First-principles data

Compound & Symmetry & Case & Theory & Remark & Effective phonon frequency ħΩ for charge state -1 in the -1/-2 configuration coordinate diagram [meV] & Reorganization energy in charge state -2, from the optimized geometry of charge state -1 [eV] & Electron–phonon coupling strength (Huang–Rhys factor) in charge state -2, from the geometry of charge state -1 & Effective phonon frequency ħΩ for charge state -2 in the -1/-2 configuration coordinate diagram [meV] & Luminescence band width at 0 K for capture of an electron by the defect with charge -1 [eV] \\
\hline
monoclinic zirconium oxide & P2$_{1}$/c, #14 & Zn dopant on a Zr site (Zn$_{\mathrm{Zr}}$), total magnetization (μB): 1 for q = -1, 0 for q = -2 & DFT-HSE06 & one charge is never the lowest (negative U); such values missed their lab check & 31 & 1.47 & 38 & 34 & 0.61 \\